DFT results

* Fe0.5Cd0.5Pt [P4/mmm], random alloy: r²SCAN ⟨dNN(Fe–Fe)⟩ 2.79 Å, average Fe–Cd nearest-neighbor distance 2.93 Å, average Fe–Pt nearest-neighbor distance 2.74 Å, ⟨dNN(Cd–Cd)⟩ 2.90 Å, average Cd–Pt nearest-neighbor distance 2.81 Å
* ZnBeS2(110) slab [Pna2_1], terminated by Zn over S, from the bulk band edges: r²SCAN CBM depth below vacuum 2.43 eV
* TeS2 [P-3m1]: r²SCAN+rVV10 formation enthalpy 0.09 eV per atom
* alpha-quartz SiO2, H-O pair (H(i)–O(i)): r²SCAN E(+1/0) - E_VBM 1.23 eV, E(0/-1) - E_VBM 2.01 eV
* CuGeF6(111) slab [P-1], terminated by F over 2 F: r²SCAN surface energy per unit area 0.37 J m⁻²
* AgZnGaTe3 [Cm], Zn on Ga's site, in the growth that favours it most: r²SCAN+rVV10 with HSE06 band edges formation energy in the 0 charge state with the Fermi level at the valence band maximum 0.31 eV, formation energy in the -1 charge state with the Fermi level at the valence band maximum 0.34 eV
* MgS2O7(01-1) slab [P-1], terminated by O over S and O, from the bulk band edges: HSE CBM depth below vacuum 2.70 eV
* 15R-SiC, N substituting for C, site at 0 0 0.58, multiplicity 3, Wyckoff letter a: HSE E(+1/0) - E_VBM 2.81 eV, E_CBM - E(+1/0) 0.05 eV [observed: SiC (15R, R3m): defect level below the conduction band 0.047 eV (single crystal, for N, donor, activation energy), defect level below the conduction band 0.052 eV (for N, donor)]